Calculated properties

Within r2SCAN meta-GGA, PbGa4O7 (C2/c) (element: O, face: (1 1 0)) is found to have an energy to create one oxygen vacancy on a crystal facet of 3.11 eV.

Within r2SCAN meta-GGA, ScWO4 (P-1) (element: O, face: (1 1 -1)) is found to have an energy to create one oxygen vacancy on a crystal facet of 4.48 eV.